Computed values

Q: What does r2SCAN give for a cadmium-for-silicon substitution (CdSi) in alpha-quartz SiO<sub>2</sub> (total magnetization (μB): 1 for q = -1, 0 for q = -2) (remark: from an extrapolated curve; such barriers missed their lab check, and real ones can be far lower)?
A: The classical hole capture barrier at charge -2 from the configuration coordinate diagram is 1.61 eV.